Calculated properties

Within harmonic transition-state theory on RPBE//rev-vdW-DF2, splitting of chemisorbed Rh(CH2CHCCH2) into a rhodium adatom and adsorbed CH2CHCCH2 on Rh(111) (remark: the saddle has no imaginary mode on a rigid slab) is found to have a log10 of the forward rate constant in s⁻¹ (200 °C) of 9.1, a log10 of the forward rate constant in s⁻¹ (300 °C) of 9.8, a log10 of the forward rate constant in s⁻¹ (400 °C) of 10.2 and a log10 of the backward rate constant in s⁻¹ (300 °C, per site at unit coverages) of 11.1.
Within harmonic transition-state theory on RPBE//rev-vdW-DF2, AlH(CH3)2Cl* dissociation into AlH(CH3)Cl* and CH3* on the Al-terminated θ-CuAl2(001) surface (remark: an adsorbate has partly split) is found to have a log10 of the forward rate constant in s⁻¹ (200 °C) of 6.5, a log10 of the forward rate constant in s⁻¹ (300 °C) of 7.4 and a log10 of the forward rate constant in s⁻¹ (400 °C) of 8.0.
the surface reaction CHC_ads → CH_ads + C_ads over Mo(321) was studied in harmonic transition-state theory on rev-vdW-DF2 (remark: this method missed its lab check on barriers), where its log10 of the forward rate constant in s⁻¹ (200 °C) equals -0.5, its log10 of the forward rate constant in s⁻¹ (300 °C) equals 1.9, its log10 of the forward rate constant in s⁻¹ (400 °C) equals 3.6 and its log10 of the backward rate constant in s⁻¹ (300 °C, per site at unit coverages) equals 3.5.
Within harmonic transition-state theory on rev-vdW-DF2, the elementary step AlH(CH3)2Cl* + TaCl4* → Ta(CH3)Cl4* + AlH(CH3)Cl* on Al-terminated Al3Ta(110) (remark: this method missed its lab check on barriers; the program warned about an electronic state; the saddle is only one stage's, and another may be higher; the barrier may be too low, as DFT didn't follow the whole path; DFT didn't follow the whole path) is found to have a log10 of the forward rate constant in s⁻¹ (200 °C, per site at unit coverages) of -10.6, a log10 of the forward rate constant in s⁻¹ (300 °C, per site at unit coverages) of -6.9 and a log10 of the forward rate constant in s⁻¹ (400 °C, per site at unit coverages) of -4.2.
Within harmonic transition-state theory on r²SCAN+rVV10//rev-vdW-DF2, the surface reaction HCl(ads) → Cl(ads) + H(ads) on Co/Si-terminated CoSi2(110) (remark: the same calculation in rev-vdW-DF2 missed its lab check on barriers) is found to have a log10 of the forward rate constant in s⁻¹ (200 °C) of 11.6, a log10 of the forward rate constant in s⁻¹ (300 °C) of 11.6, a log10 of the forward rate constant in s⁻¹ (400 °C) of 11.6, a log10 of the backward rate constant in s⁻¹ (300 °C, per site at unit coverages) of 1.5 and a log10 of the reaction probability per collision from the gas (300 °C) of -0.2.
Within harmonic transition-state theory on RPBE//rev-vdW-DF2, the reaction Ru(C6H6)(chd)* → Ru(C6H6)* + chd* on Ru(0001) precovered with 7.5 O per nm² (1.59 nm² cell, chd: 1,3-cyclohexadiene) (remark: may be too fast, as any rise to the separated fragments isn't counted; the reactant is unbound in this method, so this means little) is found to have a log10 of the forward rate constant in s⁻¹ (200 °C) of -26.2, a log10 of the forward rate constant in s⁻¹ (300 °C) of -19.4 and a log10 of the forward rate constant in s⁻¹ (400 °C) of -14.5.
Within harmonic transition-state theory on RPBE//rev-vdW-DF2, decomposition of surface-bound SiClI to SiCl* and I* on Ru/Si-terminated CsCl-type RuSi (110) is found to have a log10 of the forward rate constant in s⁻¹ (200 °C) of 11.3, a log10 of the forward rate constant in s⁻¹ (300 °C) of 11.5, a log10 of the forward rate constant in s⁻¹ (400 °C) of 11.6 and a log10 of the backward rate constant in s⁻¹ (300 °C, per site at unit coverages) of 8.8.
Within harmonic transition-state theory on optB88-vdW//rev-vdW-DF2, the dissociation of adsorbed CH3CH(C)NCHC into adsorbed CH3C(C)NCHC and H on Ni(111) (remark: the same calculation in rev-vdW-DF2 missed its lab check on barriers) is found to have a log10 of the forward rate constant in s⁻¹ (200 °C) of 8.2, a log10 of the forward rate constant in s⁻¹ (300 °C) of 9.1, a log10 of the forward rate constant in s⁻¹ (400 °C) of 9.7 and a log10 of the backward rate constant in s⁻¹ (300 °C, per site at unit coverages) of 3.3.
the reaction Ir(cod)(Cp)* + O* → Ir(Cp)* + cyclo[CH(O)CH2CH2CHCHCH2CH2CH]* on Ir(211) (cod: 1,5-cyclooctadiene) was studied in harmonic transition-state theory on optB88-vdW//rev-vdW-DF2 (remark: the same calculation in rev-vdW-DF2 missed its lab check on barriers; a much lower path may exist; only an estimate, as no saddle converged), where its log10 of the forward rate constant in s⁻¹ (200 °C, per site at unit coverages) equals -41.8, its log10 of the forward rate constant in s⁻¹ (300 °C, per site at unit coverages) equals -32.3, its log10 of the forward rate constant in s⁻¹ (400 °C, per site at unit coverages) equals -25.6 and its log10 of the backward rate constant in s⁻¹ (300 °C, per site at unit coverages) equals -52.6.
the reaction SiBr3N(CH3)2* → N(CH3)2* + SiBr3* on Si-terminated NbSi2(10-12) was studied in harmonic transition-state theory on rev-vdW-DF2 (remark: this method missed its lab check on barriers), where its log10 of the forward rate constant in s⁻¹ (200 °C) equals 2.5, its log10 of the forward rate constant in s⁻¹ (300 °C) equals 4.3, its log10 of the forward rate constant in s⁻¹ (400 °C) equals 5.6, its log10 of the backward rate constant in s⁻¹ (300 °C, per site at unit coverages) equals -5.9 and its log10 of the reaction probability per collision from the gas (300 °C) equals -7.6.
HCN* dissociation to CN* + H* over the hexagonal MoSi2(10-11) surface with Si termination was studied in harmonic transition-state theory on optB88-vdW//rev-vdW-DF2 (remark: the same calculation in rev-vdW-DF2 missed its lab check on barriers; the surface itself rearranges; no saddle, as the path falls straight to the products), where its log10 of the forward rate constant in s⁻¹ (200 °C) equals 1.9, its log10 of the forward rate constant in s⁻¹ (300 °C) equals 4.2, its log10 of the forward rate constant in s⁻¹ (400 °C) equals 5.8, its log10 of the backward rate constant in s⁻¹ (300 °C, per site at unit coverages) equals 5.1 and its log10 of the reaction probability per collision from the gas (300 °C) equals 0.0.
the reaction Al(CH3CH(CH2)CH3)2I* → Al(CH3CH(CH2)CH3)2* + I* on Al-terminated γ-TiAl(110) was studied in harmonic transition-state theory on RPBE//rev-vdW-DF2 (remark: only an estimate, as no saddle converged), where its log10 of the forward rate constant in s⁻¹ (200 °C) equals 12.7, its log10 of the forward rate constant in s⁻¹ (300 °C) equals 12.7, its log10 of the forward rate constant in s⁻¹ (400 °C) equals 12.6, its log10 of the backward rate constant in s⁻¹ (300 °C, per site at unit coverages) equals 10.6 and its log10 of the reaction probability per collision from the gas (300 °C) equals -6.2.
the reaction CH3C(CH3)NH* → CH3C(CH3)N* + H* on Co/Si-terminated CoSi(100) was studied in harmonic transition-state theory on rev-vdW-DF2 (remark: this method missed its lab check on barriers), where its log10 of the forward rate constant in s⁻¹ (200 °C) equals 4.1, its log10 of the forward rate constant in s⁻¹ (300 °C) equals 5.9, its log10 of the forward rate constant in s⁻¹ (400 °C) equals 7.2, its log10 of the backward rate constant in s⁻¹ (300 °C, per site at unit coverages) equals 4.5 and its log10 of the reaction probability per collision from the gas (300 °C) equals 0.0.
CCN* dissociation into CN* and C* on the Al/Rh-terminated RhAl(110) surface was studied in harmonic transition-state theory on rev-vdW-DF2 (remark: this method missed its lab check on barriers; the surface itself rearranges; a lower path, on which other bonds change too, may exist), where its log10 of the forward rate constant in s⁻¹ (200 °C) equals -4.2, its log10 of the forward rate constant in s⁻¹ (300 °C) equals -1.2, its log10 of the forward rate constant in s⁻¹ (400 °C) equals 0.9 and its log10 of the backward rate constant in s⁻¹ (300 °C, per site at unit coverages) equals 1.4.
Within harmonic transition-state theory on rev-vdW-DF2, the reaction CH2NH2* → CH2* + NH2* on Al-terminated RuAl(100) (remark: this method missed its lab check on barriers; a stray imaginary mode, so a lower structure may lie near) is found to have a log10 of the forward rate constant in s⁻¹ (200 °C) of 1.7, a log10 of the forward rate constant in s⁻¹ (300 °C) of 4.2, a log10 of the forward rate constant in s⁻¹ (400 °C) of 5.9 and a log10 of the backward rate constant in s⁻¹ (300 °C, per site at unit coverages) of 1.7.
Within harmonic transition-state theory on optB88-vdW//rev-vdW-DF2, the reaction CpH* → (Cp)* + H* on Ni-terminated δ-Ni2Si(100) (axes b < a < c) (remark: the same calculation in rev-vdW-DF2 missed its lab check on barriers) is found to have a log10 of the forward rate constant in s⁻¹ (200 °C) of 2.6, a log10 of the forward rate constant in s⁻¹ (300 °C) of 4.5, a log10 of the forward rate constant in s⁻¹ (400 °C) of 5.8, a log10 of the backward rate constant in s⁻¹ (300 °C, per site at unit coverages) of 5.9 and a log10 of the reaction probability per collision from the gas (300 °C) of 0.0.
the dissociation of adsorbed SiCl3CH3 into adsorbed SiCl2CH3 and Cl on Cu(111) was studied in harmonic transition-state theory on optB88-vdW//rev-vdW-DF2 (remark: the same calculation in rev-vdW-DF2 missed its lab check on barriers), where its log10 of the forward rate constant in s⁻¹ (200 °C) equals 3.2, its log10 of the forward rate constant in s⁻¹ (300 °C) equals 4.9, its log10 of the forward rate constant in s⁻¹ (400 °C) equals 6.0, its log10 of the backward rate constant in s⁻¹ (300 °C, per site at unit coverages) equals 1.0 and its log10 of the reaction probability per collision from the gas (300 °C) equals -6.9.
Within harmonic transition-state theory on RPBE//rev-vdW-DF2, the elementary step Ta(CH3)3Cl2* + SiH3* → Ta(CH3)3Cl* + SiH3Cl* on Si-terminated TaSi2(10-12) (remark: further bonds break past the saddle) is found to have a log10 of the forward rate constant in s⁻¹ (200 °C, per site at unit coverages) of 0.0, a log10 of the forward rate constant in s⁻¹ (300 °C, per site at unit coverages) of 2.3, a log10 of the forward rate constant in s⁻¹ (400 °C, per site at unit coverages) of 4.0 and a log10 of the backward rate constant in s⁻¹ (300 °C, per site at unit coverages) of -1.9.
Within harmonic transition-state theory on RPBE//rev-vdW-DF2, the surface reaction Ti(NH3)I3_ads → Ti(NH3)I2_ads + I_ads on TiN(100), N/Ti termination is found to have a log10 of the forward rate constant in s⁻¹ (200 °C) of 8.8, a log10 of the forward rate constant in s⁻¹ (300 °C) of 9.6, a log10 of the forward rate constant in s⁻¹ (400 °C) of 10.2 and a log10 of the backward rate constant in s⁻¹ (300 °C, per site at unit coverages) of 10.3.
the reaction SiHN(C(CH3)(NCH3))(CH3)* → SiN(C(CH3)(NCH3))(CH3)* + H* on Co(0001) was studied in harmonic transition-state theory on RPBE//rev-vdW-DF2, where its log10 of the forward rate constant in s⁻¹ (200 °C) equals 5.4, its log10 of the forward rate constant in s⁻¹ (300 °C) equals 6.7, its log10 of the forward rate constant in s⁻¹ (400 °C) equals 7.6 and its log10 of the backward rate constant in s⁻¹ (300 °C, per site at unit coverages) equals 0.7.
Within harmonic transition-state theory on optB88-vdW//rev-vdW-DF2, the reaction Mo(N(CH3)2)2N* + H* → Mo(N(CH3)2)N* + HN(CH3)2* on Mo/N-terminated β-Mo2N(001) (remark: the same calculation in rev-vdW-DF2 missed its lab check on barriers; the saddle is only one stage's, and another may be higher; DFT didn't follow the whole path) is found to have a log10 of the forward rate constant in s⁻¹ (200 °C, per site at unit coverages) of -3.6, a log10 of the forward rate constant in s⁻¹ (300 °C, per site at unit coverages) of -0.7, a log10 of the forward rate constant in s⁻¹ (400 °C, per site at unit coverages) of 1.4 and a log10 of the backward rate constant in s⁻¹ (300 °C, per site at unit coverages) of 6.3.
Within harmonic transition-state theory on r²SCAN+rVV10//rev-vdW-DF2, the reaction cyclo[C(CCH)CCHCHCH]* → cyclo[C(C)CCHCHCH]* + CH* on Al/Ni-terminated NiAl(110) (remark: the same calculation in rev-vdW-DF2 missed its lab check on barriers) is found to have a log10 of the forward rate constant in s⁻¹ (200 °C) of -3.6, a log10 of the forward rate constant in s⁻¹ (300 °C) of -0.8, a log10 of the forward rate constant in s⁻¹ (400 °C) of 1.2 and a log10 of the backward rate constant in s⁻¹ (300 °C, per site at unit coverages) of 4.7.
the PtSi(011) surface reaction cyclo[C(CH)CCHCHCH]* → cyclo[C(CH)CCCHCH]* + H* (silicon termination, unit cell with b < a < c) was studied in harmonic transition-state theory on optB88-vdW//rev-vdW-DF2 (remark: the same calculation in rev-vdW-DF2 missed its lab check on barriers), where its log10 of the forward rate constant in s⁻¹ (200 °C) equals -9.1, its log10 of the forward rate constant in s⁻¹ (300 °C) equals -5.3, its log10 of the forward rate constant in s⁻¹ (400 °C) equals -2.7 and its log10 of the backward rate constant in s⁻¹ (300 °C, per site at unit coverages) equals -0.7.
the surface reaction SiH2CH3* → CH3* + SiH2* on the Si termination of TiSi(210) indexed with b < c < a was studied in harmonic transition-state theory on RPBE//rev-vdW-DF2, where its log10 of the forward rate constant in s⁻¹ (200 °C) equals -1.9, its log10 of the forward rate constant in s⁻¹ (300 °C) equals 0.7, its log10 of the forward rate constant in s⁻¹ (400 °C) equals 2.5 and its log10 of the backward rate constant in s⁻¹ (300 °C, per site at unit coverages) equals 8.5.
dissociation of adsorbed CH3OH into adsorbed CH3O and an adsorbed H atom on Si-terminated IrSi(011) (axes b < a < c) was studied in harmonic transition-state theory on optB88-vdW//rev-vdW-DF2 (remark: the same calculation in rev-vdW-DF2 missed its lab check on barriers), where its log10 of the forward rate constant in s⁻¹ (200 °C) equals 11.6, its log10 of the forward rate constant in s⁻¹ (300 °C) equals 11.8, its log10 of the forward rate constant in s⁻¹ (400 °C) equals 11.9, its log10 of the backward rate constant in s⁻¹ (300 °C, per site at unit coverages) equals 3.7 and its log10 of the reaction probability per collision from the gas (300 °C) equals 0.0.
the formation of surface-bound Al(Me-amd) and CH3CH(CH2)CH3 species from adsorbed Al(CH3CH(CH2)CH3)(Me-amd) on the Al/Ir-terminated IrAl(110) facet (Me-amd: N,N'-dimethylacetamidinate) was studied in harmonic transition-state theory on optB88-vdW//rev-vdW-DF2 (remark: the same calculation in rev-vdW-DF2 missed its lab check on barriers), where its log10 of the forward rate constant in s⁻¹ (200 °C) equals 2.9, its log10 of the forward rate constant in s⁻¹ (300 °C) equals 4.8, its log10 of the forward rate constant in s⁻¹ (400 °C) equals 6.2 and its log10 of the backward rate constant in s⁻¹ (300 °C, per site at unit coverages) equals 3.6.
Ta(NH)Cl3(ads) → TaNCl3(ads) + H(ads) on ε-TaN(10-11) (N termination) was studied in harmonic transition-state theory on RPBE//rev-vdW-DF2, where its log10 of the forward rate constant in s⁻¹ (200 °C) equals 3.3, its log10 of the forward rate constant in s⁻¹ (300 °C) equals 5.1, its log10 of the forward rate constant in s⁻¹ (400 °C) equals 6.3 and its log10 of the backward rate constant in s⁻¹ (300 °C, per site at unit coverages) equals -3.2.
Within harmonic transition-state theory on rev-vdW-DF2, loss of one H atom from adsorbed CH2OH to the surface, forming HCHO* and H*, on Si-terminated WSi2(112) in the tetragonal phase (remark: this method missed its lab check on barriers) is found to have a log10 of the forward rate constant in s⁻¹ (200 °C) of 5.3, a log10 of the forward rate constant in s⁻¹ (300 °C) of 6.5, a log10 of the forward rate constant in s⁻¹ (400 °C) of 7.3 and a log10 of the backward rate constant in s⁻¹ (300 °C, per site at unit coverages) of 0.6.
the surface reaction CH2NCH2_ads → CH2NCH_ads + H_ads on CoAl(110), Al/Co termination was studied in harmonic transition-state theory on RPBE//rev-vdW-DF2, where its log10 of the forward rate constant in s⁻¹ (200 °C) equals 7.7, its log10 of the forward rate constant in s⁻¹ (300 °C) equals 8.7, its log10 of the forward rate constant in s⁻¹ (400 °C) equals 9.3 and its log10 of the backward rate constant in s⁻¹ (300 °C, per site at unit coverages) equals 6.2.